According to RPBE//rev-vdW-DF2, the reaction RuCl2(CO)3* + Si* → RuCl(CO)3* + SiCl* on Ru/Si-terminated CsCl-type RuSi(110) (remark: this method puts whole depositions too far uphill) has a reaction energy for separately adsorbed reactants and products of -1.24 eV.
At the r2SCAN+rVV10//rev-vdW-DF2 level, the reaction Al(N(CH3)2)2(CH3O)* → Al(N(CH3)2)2* + CH3O* on Al-terminated Al3Ta(110) (remark: this method puts whole depositions too far uphill) shows a reaction energy for separately adsorbed reactants and products of 0.65 eV.
According to r2SCAN+rVV10, the etch step *RhCl2 + *Cl → RhCl3(g) (the Rh is an adatom, and takes Cl from the terrace) on Rh(111) at a terrace loading of 1.0 Cl/nm² (in-plane supercell area: 0.99 nm2) (remark: not checked against measurements; r2SCAN+rVV10's magnetism here may be an artefact) has a surface reaction energy before product desorption of 0.39 eV and a reaction energy to the adsorbed product in its most stable configuration found of 0.32 eV.
According to r2SCAN+rVV10//rev-vdW-DF2, Ti(CH3NCH2)(a) → Ti(a) + CH3NCH2(a) on the TiN(100) surface terminated by both N and Ti (remark: this method puts whole depositions too far uphill) has a reaction energy for separately adsorbed reactants and products of 1.90 eV.
At the ωB97M-V//r2SCAN+rVV10 level, the reaction O-H* + MoOF4 → O-MoOF3* + HF on methylated a-SiO2 slab modeling SiOCH, bearing 2.8 Si-CH3 groups and 1.4 OH groups per nm² (1.45 nm² periodic slab model) (remark: not checked against measurements; one patch of a glass that a learned potential made; the slab may have a lower form) shows a reaction energy from the separated reactants to the adsorbed products of -0.56 eV, an E(separated products) − E(separated reactants) of -0.06 eV and an E_des of the gaseous product of 0.51 eV.
According to PBE0-D3(BJ) on r2SCAN+rVV10 geometries, the reaction Si-H + HF → Si-F + H2 of one molecule with one Si-H bond in silicon-rich hydrogenated amorphous silicon nitride (SiN:H) with 13% H (modelled as Si52N56H16) (at one 1.48 Å bond picked as typical, with the attacked Si bonded to 1 H and 3 N, and the leaving H to 1 Si) (remark: the same calculation in r2SCAN+rVV10 missed its lab check on reaction energies; the glass is a bond-switching model) has an overall reaction energy from the separated molecule and glass to the reacted glass and gaseous by-product (negative if exothermic) of -1.31 eV.
According to r2SCAN+rVV10//rev-vdW-DF2, surface decomposition of COH* to CO* + H* on the Si termination of tetragonal-phase MoSi2(112) (remark: not checked against measurements) has a reaction energy for separately adsorbed reactants and products of -0.32 eV.
According to HSE06-D3(BJ)//r2SCAN+rVV10, the etch step (*Si)2(*SiCl)SiCl + Cl(g) → (*Si)(*SiCl)SiCl2 + *Si• (Cl• breaking the Si-Si back bond) on (2×1) Si(100) with Cl on every dimer atom, one each (in-plane supercell area: 1.18 nm2) (remark: not checked against measurements; its electronic state is in doubt; other bonds change too; without the halogen atom's spin-orbit coupling) has a reaction energy from the separated reactants to the product of -1.37 eV.